First-principles data

Calculations on polar orthorhombic Hf₀.₅Zr₀.₅O₂ with Ce substituting for 18.8% of the cations (cell and ions relaxed to zero stress, single Hf₁₃Zr₁₃Ce₆O₆₄ SQS cell) with DFT-LDA yield a mean strain-clamped static permittivity, electronic plus ionic of 27.7, a κ along the long axis a (static, fixed strain) of 23.2, a clamped static relative permittivity along b of 28.2 and a polar-axis (c) static dielectric constant, strain-clamped of 31.8.